Calculated properties

| crystal | system | theory | remark | coverage-induced shift of the transition-state energy from its clean-surface value, both relative to the gas phase [eV] |
|---|---|---|---|---|
| decomposition of adsorbed Ir(CH2CHCH2)3 to adsorbed Ir(CH2CHCH2)2 and CH2CHCH2 over the iridium (111) surface with 3.1 preadsorbed CH2CHCH2 per square nanometer | surface cell area 1.61 nm² | optB88-vdW//rev-vdW-DF2 | the same calculation in rev-vdW-DF2 missed its lab check on clean surfaces' barriers; the clean surface's value is doubtful; it binds differently on the clean surface | 0.73 |